Computed values

[r2SCAN+rVV10] bare anatase TiO2(101), C atom (bonded to O and 2 C, and to O of the surface) of intact adsorbed hexafluoroacetylacetone (enol), coverage 0.86 per nm² (remark: at best metastable, as a reacted form is lower): d(C–O) = 1.39 Å, min. C-C bond distance = 1.50 Å, longest C–C bond = 1.54 Å, length of the C-O bond to the substrate = 1.42 Å, height relative to the topmost heavy atom of the surface before adsorption = 1.6 Å
[r2SCAN+rVV10] clean W(110), C atom (in CO; bonded to O, and to W of the surface) of the adsorbed product of the step W(CO)5* → W(CO)4* + CO* (earlier: W(CO)6 dissociates at its bond to CO), adsorbed at an areal density of 0.88/nm² (remark: the product may have lower forms): d(C–O) = 1.15 Å, length of the C-W bond to the substrate = 2.03 Å, height relative to the topmost heavy atom of the surface before adsorption = 2.0 Å